* La-Mg compound La<sub>5</sub>Mg<sub>3</sub> (space group #65): DFT-r2SCAN enthalpy of formation 0.0 eV per atom
* Hf-V-Ir compound Hf<sub>3</sub>VIr<sub>12</sub> (space group #123): DFT-r2SCAN shear modulus 181 GPa, E 454 GPa, Poisson's coefficient ν 0.26, density 20.1 g/cm3, bulk modulus of elasticity 311 GPa, universal elastic anisotropy index 0.49